Crystal, Space group, Method, Calculated electronic band gap [eV]
MgCoRh2N, P4/mmm, hybrid DFT (HSE06), 0.00